Simulation summary

Within HSE06 with spin–orbit coupling, YPS [Pnma, orthorhombic] is found to have an intrinsic Seebeck coefficient along the a axis at 600 K of -668 uV/K, an intrinsic Seebeck coefficient along the a axis at 900 K of -500 uV/K, a Seebeck coefficient Sb of the undoped material at 600 K of -171 uV/K, a Seebeck coefficient Sb of the undoped material at 900 K of -136 uV/K, a thermopower S (undoped, c direction, 600 K) of 675 uV/K and a thermopower S (undoped, c direction, 900 K) of 291 uV/K.
Within r2SCAN with spin–orbit coupling, Ca₂Pd₃Ge [R3̄m, rhombohedral] (remark: The undoped crystal's own electrons and holes change the coefficient by 10 μV/K or more up to 10²¹ per cm³ at 300 K, up to 10²¹ at 600 K and up to 10²¹ at 900 K, and the second set's often at heavier doping and lower temperature too. Those values, of which some even have their sign reversed, hang on the overlap, and on giving electrons and holes the same relaxation time) is found to have an intrinsic Seebeck coefficient along the a axis at 300 K of -2 uV/K, an intrinsic Seebeck coefficient along the a axis at 600 K of -4 uV/K, an intrinsic Seebeck coefficient along the a axis at 900 K of -6 uV/K, a thermopower S (undoped, c direction, 300 K) of -13 uV/K, a thermopower S (undoped, c direction, 600 K) of -22 uV/K and a thermopower S (undoped, c direction, 900 K) of -27 uV/K.
Cu2HgGeTe2S2 [Fmm2] was studied in r2SCAN with spin–orbit coupling (remark: The undoped crystal's own electrons and holes change the coefficient by 10 μV/K or more up to 10²⁰ per cm³ at 300 K, up to 10²⁰ at 600 K and up to 10²¹ at 900 K, and the second set's often at heavier doping and lower temperature too. Those values, of which some even have their sign reversed, hang on the overlap, and on giving electrons and holes the same relaxation time. r2SCAN can close a real gap. HSE06 gives these bands a gap of 0.40 eV), where its 300 K thermoelectric power (TEP) without doping equals -16 uV/K, its 600 K thermoelectric power (TEP) without doping equals -21 uV/K and its 900 K thermoelectric power (TEP) without doping equals -28 uV/K.
CuGaTeSe [Cc] was studied in HSE06 with spin–orbit coupling, where its 900 K thermoelectric power (TEP) without doping equals -446 uV/K.
Ag₅(PO₄)Te [P4/nmm, tetragonal] was studied in r2SCAN with spin–orbit coupling (remark: The undoped crystal's own electrons and holes change the coefficient by 10 μV/K or more up to 10¹⁹ per cm³ at 900 K, and the second set's often at heavier doping and lower temperature too. Those values hang on the gap, and on giving electrons and holes the same relaxation time. r2SCAN usually makes a gap too narrow. HSE06 gives these bands a gap of 1.37 eV), where its intrinsic Seebeck coefficient along the a axis at 600 K equals 104 uV/K, its intrinsic Seebeck coefficient along the a axis at 900 K equals 116 uV/K, its thermopower S (undoped, c direction, 600 K) equals -527 uV/K and its thermopower S (undoped, c direction, 900 K) equals -401 uV/K.
Within r2SCAN with spin–orbit coupling, Cs₂Pt₃Se₄ [Fmmm, orthorhombic] is found to have an intrinsic Seebeck coefficient along the a axis at 900 K of -559 uV/K, a Seebeck coefficient Sb of the undoped material at 900 K of 21 uV/K and a thermopower S (undoped, c direction, 900 K) of -269 uV/K.
SrY₂S₄ [Cmcm, orthorhombic] was studied in r2SCAN with spin–orbit coupling, where its 900 K thermoelectric power (TEP) without doping equals -576 uV/K.
TbSF [P4/nmm] was studied in r2SCAN with spin–orbit coupling, where its 900 K thermoelectric power (TEP) without doping equals -435 uV/K.
Within r2SCAN with spin–orbit coupling, CuScOSe [P4/nmm, tetragonal] is found to have an intrinsic Seebeck coefficient along the a axis at 900 K of 392 uV/K and a thermopower S (undoped, c direction, 900 K) of -677 uV/K.
LiNbO3-type PbZnO3 [R3c] was studied in r2SCAN with spin–orbit coupling (remark: The undoped crystal's own electrons and holes change the coefficient by 10 μV/K or more up to 10¹⁹ per cm³ at 300 K, up to 10²⁰ at 600 K and up to 10²¹ at 900 K, and the second set's often at heavier doping and lower temperature too. Those values, of which some even have their sign reversed, hang on the gap, and on giving electrons and holes the same relaxation time. r2SCAN usually makes a gap too narrow. HSE06 gives these bands a gap of 1.19 eV), where its intrinsic Seebeck coefficient along the a axis at 300 K equals -285 uV/K, its intrinsic Seebeck coefficient along the a axis at 600 K equals -150 uV/K, its intrinsic Seebeck coefficient along the a axis at 900 K equals -120 uV/K, its thermopower S (undoped, c direction, 300 K) equals -306 uV/K, its thermopower S (undoped, c direction, 600 K) equals -152 uV/K and its thermopower S (undoped, c direction, 900 K) equals -119 uV/K.
Within r2SCAN with spin–orbit coupling, RhAsS₄ [C2/m, monoclinic] (remark: The undoped crystal's own electrons and holes change the coefficient by 10 μV/K or more up to 10¹⁹ per cm³ at 900 K, and the second set's often at heavier doping and lower temperature too. Those values hang on the gap, and on giving electrons and holes the same relaxation time. r2SCAN usually makes a gap too narrow. HSE06 gives these bands a gap of 1.41 eV) is found to have a S (undoped, highest-σ direction, 600 K) of -190 uV/K, a S (undoped, highest-σ direction, 900 K) of -10 uV/K, an undoped Seebeck coefficient along the second-best conducting direction at 600 K of -467 uV/K, an undoped Seebeck coefficient along the second-best conducting direction at 900 K of -194 uV/K, an undoped Seebeck coefficient along the third-best conducting direction at 600 K of 237 uV/K and an undoped Seebeck coefficient along the third-best conducting direction at 900 K of 186 uV/K.
ZnInPS [R3m, rhombohedral] was studied in HSE06 with spin–orbit coupling, where its intrinsic Seebeck coefficient along the a axis at 900 K equals -320 uV/K and its thermopower S (undoped, c direction, 900 K) equals -924 uV/K.
Within r2SCAN with spin–orbit coupling, YbHgSn [P6₃mc, hexagonal] (remark: The undoped crystal's own electrons and holes change the coefficient by 10 μV/K or more up to 10²¹ per cm³ at 300 K, up to 10²¹ at 600 K and up to 10²¹ at 900 K, and the second set's often at heavier doping and lower temperature too. Those values, of which some even have their sign reversed, hang on the overlap, and on giving electrons and holes the same relaxation time. r2SCAN can close a real gap) is found to have an intrinsic Seebeck coefficient along the a axis at 300 K of -55 uV/K, an intrinsic Seebeck coefficient along the a axis at 600 K of -70 uV/K, an intrinsic Seebeck coefficient along the a axis at 900 K of -74 uV/K, a thermopower S (undoped, c direction, 300 K) of -40 uV/K, a thermopower S (undoped, c direction, 600 K) of -70 uV/K and a thermopower S (undoped, c direction, 900 K) of -80 uV/K.
ThTe3 [P21/m] was studied in r2SCAN with spin–orbit coupling (remark: The undoped crystal's own electrons and holes change the coefficient by 10 μV/K or more up to 10¹⁹ per cm³ at 600 K and up to 10²⁰ at 900 K, and the second set's often at heavier doping and lower temperature too. Those values, of which some even have their sign reversed, hang on the gap, and on giving electrons and holes the same relaxation time. r2SCAN usually makes a gap too narrow. HSE06 gives these bands a gap of 0.76 eV), where its undoped Seebeck coefficient along the third-best conducting direction at 300 K equals 601 uV/K, its undoped Seebeck coefficient along the third-best conducting direction at 600 K equals 354 uV/K and its undoped Seebeck coefficient along the third-best conducting direction at 900 K equals 269 uV/K.
Cu2CdO4 [I41/a] was studied in r2SCAN with spin–orbit coupling (remark: The undoped crystal's own electrons and holes change the coefficient by 10 μV/K or more up to 10¹⁹ per cm³ at 600 K and up to 10²⁰ at 900 K, and the second set's often at heavier doping and lower temperature too. Those values, of which some even have their sign reversed, hang on the gap, and on giving electrons and holes the same relaxation time. r2SCAN usually makes a gap too narrow. HSE06 gives these bands a gap of 1.76 eV), where its 300 K thermoelectric power (TEP) without doping equals -319 uV/K, its 600 K thermoelectric power (TEP) without doping equals -265 uV/K and its 900 K thermoelectric power (TEP) without doping equals -240 uV/K.
Hg₂As₃Br [C2/c, monoclinic] was studied in HSE06 with spin–orbit coupling, where its 900 K thermoelectric power (TEP) without doping equals -332 uV/K.
Within HSE06 with spin–orbit coupling, Ba₂AuAs [Fm3̄m, cubic] is found to have a 600 K thermoelectric power (TEP) without doping of -250 uV/K and a 900 K thermoelectric power (TEP) without doping of -163 uV/K.
half-Heusler ZrPdSn was studied in r2SCAN with spin–orbit coupling (remark: The undoped crystal's own electrons and holes change the coefficient by 10 μV/K or more up to 10¹⁹ per cm³ at 600 K and up to 10²⁰ at 900 K, and the second set's often at heavier doping and lower temperature too. Those values, of which some even have their sign reversed, hang on the gap, and on giving electrons and holes the same relaxation time. HSE06 gives these bands a gap of 0.63 eV), where its 300 K thermoelectric power (TEP) without doping equals -228 uV/K, its 600 K thermoelectric power (TEP) without doping equals -126 uV/K and its 900 K thermoelectric power (TEP) without doping equals -87 uV/K.
Within r2SCAN with spin–orbit coupling, CaAg₂F₈ [I422, tetragonal] is found to have an intrinsic Seebeck coefficient along the a axis at 900 K of 475 uV/K and a thermopower S (undoped, c direction, 900 K) of -781 uV/K.
Rb2GeSe3 [C2/m] was studied in r2SCAN with spin–orbit coupling, where its S (undoped, highest-σ direction, 900 K) equals -614 uV/K, its undoped Seebeck coefficient along the second-best conducting direction at 900 K equals -851 uV/K and its undoped Seebeck coefficient along the third-best conducting direction at 900 K equals -511 uV/K.
Within r2SCAN with spin–orbit coupling, CuScHfSe₄ [Imma, orthorhombic] (remark: The undoped crystal's own electrons and holes change the coefficient by 10 μV/K or more up to 10¹⁹ per cm³ at 300 K, up to 10²⁰ at 600 K and up to 10²⁰ at 900 K, and the second set's often at heavier doping and lower temperature too. Those values, of which some even have their sign reversed, hang on the gap, and on giving electrons and holes the same relaxation time. r2SCAN usually makes a gap too narrow. HSE06 gives these bands a gap of 0.47 eV) is found to have a 300 K thermoelectric power (TEP) without doping of -18 uV/K, a 600 K thermoelectric power (TEP) without doping of -5 uV/K and a 900 K thermoelectric power (TEP) without doping of 0 uV/K.
cubic Laves phase PrPt₂ was studied in r2SCAN with spin–orbit coupling (remark: The undoped crystal's own electrons and holes change the coefficient by 10 μV/K or more up to 10²¹ per cm³ at 300 K, up to 10²¹ at 600 K and up to 10²¹ at 900 K, and the second set's often at heavier doping and lower temperature too. Those values hang on the overlap, and on giving electrons and holes the same relaxation time), where its 300 K thermoelectric power (TEP) without doping equals 20 uV/K, its 600 K thermoelectric power (TEP) without doping equals 33 uV/K and its 900 K thermoelectric power (TEP) without doping equals 37 uV/K.
In₂Sn₂O₇ [Fd3̄m, cubic] was studied in r2SCAN with spin–orbit coupling (remark: The undoped crystal's own electrons and holes change the coefficient by 10 μV/K or more up to 10¹⁸ per cm³ at 900 K, and the second set's often at heavier doping and lower temperature too. Those values hang on the gap, and on giving electrons and holes the same relaxation time. r2SCAN usually makes a gap too narrow. HSE06 gives these bands a gap of 1.96 eV), where its 600 K thermoelectric power (TEP) without doping equals -691 uV/K and its 900 K thermoelectric power (TEP) without doping equals -462 uV/K.
Pd₃PtS₄ [P4₂/m, tetragonal] was studied in r2SCAN with spin–orbit coupling (remark: The undoped crystal's own electrons and holes change the coefficient by 10 μV/K or more up to 10¹⁹ per cm³ at 300 K, up to 10²⁰ at 600 K and up to 10²⁰ at 900 K, and the second set's often at heavier doping and lower temperature too. Those values, of which some even have their sign reversed, hang on the gap, and on giving electrons and holes the same relaxation time. r2SCAN usually makes a gap too narrow. HSE06 gives these bands a gap of 0.76 eV), where its 300 K thermoelectric power (TEP) without doping equals 9 uV/K, its 600 K thermoelectric power (TEP) without doping equals -14 uV/K and its 900 K thermoelectric power (TEP) without doping equals -45 uV/K.
Within r2SCAN with spin–orbit coupling, Cu₂HgSiSe₃S [Cm, monoclinic] (remark: The undoped crystal's own electrons and holes change the coefficient by 10 μV/K or more up to 10¹⁹ per cm³ at 600 K and up to 10²⁰ at 900 K, and the second set's often at heavier doping and lower temperature too. Those values, of which some even have their sign reversed, hang on the gap, and on giving electrons and holes the same relaxation time. r2SCAN usually makes a gap too narrow. HSE06 gives these bands a gap of 1.05 eV) is found to have a S (undoped, highest-σ direction, 300 K) of -297 uV/K, a S (undoped, highest-σ direction, 600 K) of -220 uV/K, a S (undoped, highest-σ direction, 900 K) of -168 uV/K, an undoped Seebeck coefficient along the second-best conducting direction at 300 K of -465 uV/K, an undoped Seebeck coefficient along the second-best conducting direction at 600 K of -158 uV/K and an undoped Seebeck coefficient along the second-best conducting direction at 900 K of -136 uV/K.
Within r2SCAN with spin–orbit coupling, KPt₂Se₃ [R3̄m, rhombohedral] (remark: The undoped crystal's own electrons and holes change the coefficient by 10 μV/K or more up to 10¹⁹ per cm³ at 900 K, and the second set's often at heavier doping and lower temperature too. Those values, of which some even have their sign reversed, hang on the gap, and on giving electrons and holes the same relaxation time. r2SCAN usually makes a gap too narrow. HSE06 gives these bands a gap of 1.44 eV) is found to have a 600 K thermoelectric power (TEP) without doping of -503 uV/K and a 900 K thermoelectric power (TEP) without doping of -387 uV/K.
YAg₂SbS₄ [P2/m, monoclinic] was studied in r2SCAN with spin–orbit coupling (remark: The undoped crystal's own electrons and holes change the coefficient by 10 μV/K or more up to 10¹⁸ per cm³ at 600 K and up to 10¹⁹ at 900 K, and the second set's often at heavier doping and lower temperature too. Those values hang on the gap, and on giving electrons and holes the same relaxation time. r2SCAN usually makes a gap too narrow. HSE06 gives these bands a gap of 0.79 eV), where its undoped Seebeck coefficient along the third-best conducting direction at 300 K equals -97 uV/K, its undoped Seebeck coefficient along the third-best conducting direction at 600 K equals 34 uV/K and its undoped Seebeck coefficient along the third-best conducting direction at 900 K equals 40 uV/K.
Zn₂Sn₂As₃P [C2, monoclinic] was studied in r2SCAN with spin–orbit coupling (remark: The undoped crystal's own electrons and holes change the coefficient by 10 μV/K or more up to 10¹⁸ per cm³ at 600 K and up to 10¹⁹ at 900 K, and the second set's often at heavier doping and lower temperature too. Those values hang on the gap, and on giving electrons and holes the same relaxation time. r2SCAN usually makes a gap too narrow. HSE06 gives these bands a gap of 0.95 eV), where its S (undoped, highest-σ direction, 300 K) equals -574 uV/K, its S (undoped, highest-σ direction, 600 K) equals -290 uV/K, its S (undoped, highest-σ direction, 900 K) equals -190 uV/K, its undoped Seebeck coefficient along the second-best conducting direction at 300 K equals -685 uV/K, its undoped Seebeck coefficient along the second-best conducting direction at 600 K equals -326 uV/K and its undoped Seebeck coefficient along the second-best conducting direction at 900 K equals -214 uV/K.
Within HSE06 with spin–orbit coupling, MgTa₂S₄ [Imm2, orthorhombic] is found to have a thermopower S (undoped, c direction, 300 K) of -248 uV/K, a thermopower S (undoped, c direction, 600 K) of -140 uV/K and a thermopower S (undoped, c direction, 900 K) of -79 uV/K.
Within r2SCAN with spin–orbit coupling, Ca₂PtSnO₆ [P2₁/c, monoclinic] is found to have a 900 K thermoelectric power (TEP) without doping of -448 uV/K.
BaSrGaGeN [P2₁/m, monoclinic] was studied in HSE06 with spin–orbit coupling, where its S (undoped, highest-σ direction, 300 K) equals 507 uV/K, its S (undoped, highest-σ direction, 600 K) equals 308 uV/K, its S (undoped, highest-σ direction, 900 K) equals 234 uV/K, its undoped Seebeck coefficient along the second-best conducting direction at 300 K equals -471 uV/K, its undoped Seebeck coefficient along the second-best conducting direction at 600 K equals -312 uV/K and its undoped Seebeck coefficient along the second-best conducting direction at 900 K equals -262 uV/K.
RuPSe [P21/c] was studied in r2SCAN with spin–orbit coupling (remark: The undoped crystal's own electrons and holes change the coefficient by 10 μV/K or more up to 10¹⁹ per cm³ at 600 K and up to 10²⁰ at 900 K, and the second set's often at heavier doping and lower temperature too. Those values hang on the gap, and on giving electrons and holes the same relaxation time. r2SCAN usually makes a gap too narrow. HSE06 gives these bands a gap of 0.81 eV), where its undoped Seebeck coefficient along the third-best conducting direction at 300 K equals 327 uV/K, its undoped Seebeck coefficient along the third-best conducting direction at 600 K equals 159 uV/K and its undoped Seebeck coefficient along the third-best conducting direction at 900 K equals 146 uV/K.